Computed values

V_O near the SiO2/polar-face 4H-SiC interface (model 3), 5.6 Å into the amorphous SiO2 from interface 1, the Si face, (0001), of 4H-SiC against SiO2, total charge 0, reaction: Si-Si + H2 → Si-H + H-Si by RPBE (remark: one path at one site in one model; may include a change elsewhere in the stack; not checked against measurements) → energy of the initial state relative to the neutral site alone and H2 in the gas 0.16 eV, energy of the transition state relative to the neutral site alone and H2 in the gas 2.34 eV, energy of the final state relative to the neutral site alone and H2 in the gas -0.71 eV